Calculated properties

1. CuGeAsTe (R3m): r²SCAN+rVV10 (remark: metallic, and in good metals electrons carry most of the heat) electronic part of the thermal conductivity (WF law, r2SCAN, 300 K) 15 W/m·K, Pugh's ductility index (B/G) 3.09, longitudinal wave velocity 4.03 km s⁻¹, shear-wave speed cs 1.91 km s⁻¹, mean sound velocity vm 2.15 km s⁻¹, Debye temperature 222 K, minimal lattice thermal conductivity (k_min) 0.52 W/m·K
2. CuNdSb2 (P4/nmm): r2SCAN (remark: metallic, and in good metals electrons carry most of the heat) electronic thermal conductivity κe at 300 K estimated using the Wiedemann-Franz law 32 W/m·K, Pugh's ductility index (B/G) 2.31, longitudinal wave velocity 3.87 km s⁻¹, shear-wave speed cs 2.03 km s⁻¹, mean sound velocity vm 2.27 km s⁻¹, Debye temperature 234 K, minimal lattice thermal conductivity (k_min) 0.53 W/m·K
3. SnY5Te4 (I4/m): r²SCAN+rVV10 (remark: metallic, and in good metals electrons carry most of the heat) electronic part of the thermal conductivity (WF law, r2SCAN, 300 K) 23 W/m·K, Pugh's ductility index (B/G) 1.90, longitudinal wave velocity 4.26 km s⁻¹, shear-wave speed cs 2.37 km s⁻¹, mean sound velocity vm 2.64 km s⁻¹, Debye temperature 255 K, minimal lattice thermal conductivity (k_min) 0.53 W/m·K
4. Y2Rh3Sn5 (Cmc21): r2SCAN (remark: metallic, and in good metals electrons carry most of the heat) electronic thermal conductivity κe at 300 K estimated using the Wiedemann-Franz law 18 W/m·K, Pugh's ductility index (B/G) 2.42, longitudinal wave velocity 4.46 km s⁻¹, shear-wave speed cs 2.30 km s⁻¹, mean sound velocity vm 2.58 km s⁻¹, Debye temperature 278 K, minimal lattice thermal conductivity (k_min) 0.66 W/m·K